First-principles data

DFT-PBEsol gives CdCl6RbSb (P312) an E_form of -1.26 eV per atom.